Computed values

compound, space group, system, theory, remark, defect formation energy [eV]
monoclinic Cd5B3O9Cl, Cm, "neutral O vacancy (V_O) (site 2 of 5), 36-atom simulation cell, with respect to the elemental phases", MACE-MPA-0 (machine-learned potential), -, 4.6
hexagonal HfZr2N3, P-6m2, "neutral N vacancy (V_N) (site 3 of 3), 48-atom simulation cell, with respect to the elemental phases", r²SCAN+SOC, doubtful: it includes the strain energy of another functional's geometry, 3.7
trigonal TaW2N3, P3m1, "neutral W vacancy (V_W) (site 1 of 4), 48-atom simulation cell, with respect to the elemental phases", PET-OMat-S (machine-learned potential), -, 1.3
trigonal TlNiGaF6, P312, "neutral F vacancy (V_F), 27-atom simulation cell, with respect to the elemental phases", HSE06, -, 5.3
tetragonal Pt5Au4, I4/mmm, "neutral Au vacancy (V_Au), 27-atom cell, Pt-rich growth conditions", r²SCAN, -, 1.0
monoclinic Sc3PdAg3O8, C2/m, "neutral O vacancy (V_O) (next to 1 Ag, 1 Pd and 2 Sc), 30-atom simulation cell, with respect to the elemental phases", r²SCAN+D3(BJ), -, 2.3
PbFe2HfO6, Amm2, "neutral O interstitial, 30-atom cell, from the pure elements", HSE06, not the ground state; doubtful: it includes the strain energy of another functional's geometry, 0.8
triclinic InGa6Sb7, P1, "neutral Ga vacancy (V_Ga) (site 3 of 6), 28-atom simulation cell, with respect to the elemental phases", LDA, doubtful: it includes the strain energy of another functional's geometry, 2.3
InGa5Al2N8, P3m1, "neutral Al interstitial, 48-atom cell, from the pure elements", r²SCAN+D4, -, 5.5
orthorhombic RhPt2Zn, Cmmm, "neutral Zn vacancy (V_Zn), 32-atom simulation cell, with respect to the elemental phases", MACE-MPA-0 (machine-learned potential), -, 1.8
tetragonal CsKPdH4, I-4m2, "neutral H interstitial (H_i), 56-atom simulation cell, with respect to the elemental phases", r²SCAN, -, 0.8
tetragonal In3BiTe4, I4/mmm, "neutral In vacancy (V_In) (site 2 of 2), 32-atom simulation cell, with respect to the elemental phases", HSE06, doubtful: it includes the strain energy of another functional's geometry, 0.2
rhombohedral NaMnCl3, R-3, "neutral Na vacancy (V_Na), 30-atom simulation cell, with respect to the elemental phases", r²SCAN, -, 4.0
monoclinic Ba4SbS2, P2_1/m, "neutral Ba interstitial (Ba_i), 28-atom simulation cell, with respect to the elemental phases", LDA, doubtful: it includes the strain energy of another functional's geometry, 1.5
monoclinic ordered In0.25Ga0.75As0.125Sb0.875, Cm, "neutral Ga vacancy (V_Ga) (site 4 of 6), 48-atom simulation cell, with respect to the elemental phases", r²SCAN+rVV10, doubtful, 1.8
tetragonal RhPdCu6, P4/mmm, "neutral Rh antisite on the Pd site (Rh_Pd), 32-atom simulation cell, with respect to the elemental phases", PBEsol, -, 0.6